Simulation summary

Formula, Symmetry, Case, Functional, Electronic DOS in a window of about ±0.2 eV centered on the Fermi energy [states/eV per atom]
(10-11)-oriented Hf3N2 surface, "R-3c, No. 167", 4.6 Å thick film, LDA, 0.478